Simulation summary

Compound, System, Functional, Result
aqueous [NiCl2(H2O)4], "octahedral, triplet", B3LYP-D4/C-PCM with no outer waters, bond length from Ni to Cl 2.389 Å; shortest bond length from Ni to water 2.120 Å; longest bond length from Ni to water 2.136 Å
aqueous [NiCl2(OH)(H2O)3]⁻ ion, "octahedral, spin multiplicity 3", B3LYP-D4/C-PCM with no outer waters, bond length from Ni to Cl 2.412 Å; bond length from Ni to hydroxide 2.016 Å; shortest bond length from Ni to water 2.155 Å; longest bond length from Ni to water 2.260 Å